Calculated properties

amorphous Ga-Zn oxide (Ga:Zn = 5:1), Ga atom (bonded to 4 O at 1.83 to 1.85 Å), defect-free, quenched sample 8
functional: HSE06 on r²SCAN geometries
remark: such values missed their lab check; a learned potential made the glass
C_Q(⁷¹Ga): -19.2 MHz

amorphous In-Ga oxide (In:Ga = 1:5), Ga atom (bonded to 5 O at 1.90 to 2.04 Å), defect-free, quenched sample 7
functional: HSE06 on r²SCAN geometries
remark: such values missed their lab check; a learned potential made the glass
C_Q(⁷¹Ga): 22.9 MHz

amorphous indium gallium oxide with an atomic In:Ga ratio of 1:2, Ga atom (bonded to 5 O; 3.85 Å from the defect) at an O vacancy (charge 0; the missing O was bonded to 3 In and 1 Ga; nearest metals In at 1.7 Å, Ga at 2.1 Å, In at 2.3 Å, In at 2.4 Å and Ga at 3.0 Å)
functional: HSE06 on r²SCAN geometries
remark: such values missed their lab check; a learned potential made the glass
C_Q(⁷¹Ga): 17.1 MHz

amorphous gallium zinc oxide with an atomic Ga:Zn ratio of 2:1, Ga atom (neighbours O at 1.80, 1.85, 1.88 and 1.93 Å; nearest metal Ga at 2.76 Å; 2.39 Å from the defect) at an O vacancy (charge +2; the missing O was bonded to 2 Ga and 1 Zn; nearest metals Ga at 2.0 Å, Ga at 2.4 Å, Zn at 2.9 Å, Ga at 3.0 Å and Zn at 3.7 Å)
functional: r²SCAN
remark: such values missed their lab check; a learned potential made the glass; includes a lasting rearrangement of the glass
C_Q(⁷¹Ga): -17.0 MHz
ηQ: 0.85